Calculated properties

| compound | space group | case | theory | remark | ⁶³Cu isotropic hyperfine constant [MHz] |
|---|---|---|---|---|---|
| anatase TiO2 | I41/amd | Cu on Ti's site, charge +2, spin 5/2, about Cs symmetry, nucleus: Cu with 6 O at 1.93 to 2.01 Å, part of the defect and with the most spin | PBEsol on HSE06 geometries | transition-metal guests' couplings missed their lab check; a lower, rearranged state exists; much of the isotropic part may be the PAW potential's error; the orbital term is left out, and may be large | -96.2 |
| ZnO (zinc(II) oxide) | - | Cu-for-Zn substitution paired with a vacancy on the O sublattice, charge +2, spin 1/2, about Cs symmetry, nucleus: Cu with 3 O at 1.85 to 1.89 Å, part of the defect and with the most spin | DD-PBE0 on HSE06 geometries | transition-metal guests' couplings missed their lab check; much of the isotropic part may be the PAW potential's error; the orbital term is left out, and may be large | -243 |
| beta-gallia | C2/m | Cu-for-Ga substitution, charge +1, spin 3/2, on the Ga site with 6 O at a mean 2.00 Å, about Cs symmetry, nucleus: Cu with 6 O at 1.94 to 2.03 Å, part of the defect and with the most spin | DD-PBE0 on HSE06 geometries | transition-metal guests' couplings missed their lab check; much of the isotropic part may be the PAW potential's error; the orbital term is left out, and may be large | -212 |
| alpha-quartz silicon dioxide | P3$_2$21 | Cu-for-Si substitution, charge 0, spin 3/2, about C2 symmetry, nucleus: Cu with 4 O at 1.78 to 1.79 Å, part of the defect and with the most spin | PBEsol on HSE06 geometries | transition-metal guests' couplings missed their lab check; much of the isotropic part may be the PAW potential's error; the orbital term is left out, and may be large | -158 |
| tetragonal SrTiO3 | I4/mcm | Cu on Ti's site, charge -1, spin 1, about C1 symmetry, nucleus: Cu with 6 O at 1.97 to 2.00 Å, part of the defect and with the most spin | DFT-HSE06 | transition-metal guests' couplings missed their lab check; much of the isotropic part may be the PAW potential's error; some of the distortion may be the host's own; the orbital term is left out, and may be large | -281 |
| GaN (gallium(III) nitride) | - | Cu-for-Ga substitution, charge -1, spin 1/2, about Cs symmetry, nucleus: Cu with 4 N at 1.96 to 2.05 Å, part of the defect and with the most spin | DFT-HSE06 | transition-metal guests' couplings missed their lab check; much of the isotropic part may be the PAW potential's error; the orbital term is left out, and may be large | -201 |
| zinc-blende SiGe | - | Cu-for-Si substitution, an ordered alloy, charge 0, spin 1/2, about Cs symmetry, nucleus: Cu with 4 Ge at 2.33 to 2.39 Å, part of the defect, 2.39 Å from the atom with the most spin | r²SCAN on HSE06 geometries | transition-metal guests' couplings missed their lab check; not the lowest state that a search found; not HSE06's ground state; probably depends on the cell's size; a mean over unlike nuclei or directions; sensitive to the k-mesh; much of the isotropic part may be the PAW potential's error; rough, as it's sensitive to the k-mesh; the orbital term is left out, and may be large | -45.8 |
| Si (elemental silicon) | - | Cu on a lattice site, charge -2, spin 1/2, about Cs symmetry, nucleus: Cu with 4 Si at 2.27 to 2.31 Å, part of the defect, 2.31 Å from the atom with the most spin | r²SCAN on HSE06 geometries | transition-metal guests' couplings missed their lab check; much of the isotropic part may be the PAW potential's error; the orbital term is left out, and may be large | -36.7 |